DFT results

At the r2SCAN+rVV10 level, one Ar atom in non-crystalline Y2Si2O7 (most favorable site in one cell, center to nearest glass atom 2.48 Å before insertion, shortest contact after insertion 2.78 Å for Ar–O, no thermal motion) (remark: a learned potential made the glass) shows a net Bader charge of the argon atom of -0.03 e, a maximum atomic displacement of the glass of 0.36 Å and a host strain energy of 0.18 eV.
At the r2SCAN+rVV10 level, one Ar atom in amorphous SnO2 (at one cell's lowest site, centred 1.93 Å from the nearest atom of the undisturbed glass, closest contact Ar to O 2.56 Å, at rest) (remark: a learned potential made the glass) shows a net Bader charge of the argon atom of -0.04 e, a maximum atomic displacement of the glass of 0.72 Å and a host strain energy of 0.84 eV.
According to r2SCAN+rVV10, one Ar atom in silicon-rich hydrogenated amorphous silicon nitride (SiN:H) with 13% H (modelled as Si52N56H16) (at one cell's bottleneck, in a ring of 6 Si and 4 N atoms, centred 1.04 Å from the nearest atom of the undisturbed glass, closest contact Ar to Si 2.35 Å, at the transition state) (remark: the glass is a bond-switching model; bonds of the glass change) has a net Bader charge of the argon atom of -0.08 e, a maximum atomic displacement of the glass of 1.99 Å, a host strain energy of 5.18 eV and a locked-in strain energy following removal of the guest species of 1.73 eV.
At the RPBE level, diffusion of interstitial Ar in cubic Co (space group Fm-3m, #225) (ferromagnetic, bottleneck saddle for long-range 3D diffusion, Ar surrounded by 6 Co, Co relaxed away from perfect-lattice positions) shows an Ar Bader charge of -0.29 e, a Bader atomic volume of argon of 12.7 Å³, an Ar magnetic moment of 0.06 μ_B and a Δμ_tot relative to the defect-free crystal of -1.4 μ_B.